Computed values

Calculations on HgNa₃F₆ (R3) with PET-MAD-S 1.6 (machine-learned potential) yield a shear modulus (Hill average) of 14.20 GPa, a Young's modulus (Hill average) of 38.53 GPa, an elastic constant C11 of 65.95 GPa, an elastic constant C12 of 40.44 GPa, an elastic constant C13 of 36.25 GPa and an elastic constant C33 of 51.58 GPa. With optB88-vdW, we obtain for AlMoSi (Fdd2) (lattice fixed to that of TaAlSi) a calculated band gap of 0.00 eV. Calculations on Y₂CsRbSe₄ (P-6m2) with DFT (PBEsol) yield a formation energy of -1.76 eV per atom. With MACE-MPA-0 (machine-learned potential), we obtain for AgSbO₂ (C2/c) (remark: doubtful: it relaxed to a cell whose proportions differ from the given one's by over 8%) a formation energy of -1.00 eV per atom. Calculations on CuAuS (Cmcm) (lattice fixed to that of AgCuS) with DFT (PBEsol) yield a lowest optical phonon at the zone centre (negative if imaginary) of 42.05 cm⁻¹. Calculations on HgCu₂GeTe₂SSe (Cm) (under uniaxial strain of -1.2% in the [001] direction) with DFT (PBEsol) yield a density of states within about 0.2 eV of the Fermi level of 0.095 states/eV per atom, an energy relative to the unstrained cell of 0.709 meV/atom and a uniaxial stress, positive in tension of -0.779 GPa. With DFT (PBEsol), we obtain for Ca2Zn3Se3TeS (Cm) (remark: without LO-TO splitting) a highest zone-center phonon of 334 cm⁻¹. Calculations on Ca₂SeF₂ (I4/mmm) with DFT (PBEsol) yield a lowest optical phonon at the zone centre (negative if imaginary) of 95.40 cm⁻¹, a mean electronic relative permittivity of 4.477, a mean lattice thermal conductivity at 300 K of 5.327 W/(m K), a lattice thermal conductivity across the c axis at 300 K of 6.301 W/(m K), a lattice thermal conductivity along the c axis at 300 K of 3.380 W/(m K) and a mean lattice thermal conductivity at 300 K with a single isotope of each element of 5.408 W/(m K). With SevenNet-0+D3(BJ) (machine-learned potential), we obtain for Zn₃Be₂Se₄Te (R3m) (ε_biax = -1% in the (11-20) plane) a volume of 21.1 Å³ per atom. Calculations on Pb2MgI6 (P-31m) with rVV10 yield a volume of 40.6 Å³ per atom. Calculations on PbSnSi₂CGe₃ (Cm) with SCAN+rVV10 yield a density of states within about 0.4 eV of the Fermi level of 0.118 states/eV per atom. With PET-OMAD-S (machine-learned potential), we obtain for Ga₃RhIr₂Mg₃ (P-62m) a volume of 15.3 Å³ per atom. Calculations on TaFeCSe₂ (P3m1) with rVV10 yield a formation energy of -0.36 eV per atom. Calculations on ordered GaP₀.₆Sb₀.₄ (R3m) (under uniaxial strain of +0.8% in the [11-20] direction) with r2SCAN meta-GGA yield an energy relative to the unstrained cell of 0.496 meV/atom and a uniaxial stress, positive in tension of 0.844 GPa. With MS0, we obtain for gamma′-Ni3Al (Pm-3m) (-0.8% biaxial strain in the (001) plane) a magnetic moment of 0.25 μB per atom. As measured, unstrained Ni3Al (L12, Pm-3m) has a saturation moment per atom of 0.0575 μB. With r2SCAN+D4, we obtain for AuKRbSb (P2₁/m) (remark: doubtful) a hole mass (harmonic mean over directions) of 1.635 m_e.